Computed values

A neutral vacancy on the Hf sublattice (VHf) in Cu₄Ga₄Hf₃ (Immm) was studied in r²SCAN, where its change in total supercell magnetisation on introducing a vacancy equals 0.00 μ_B.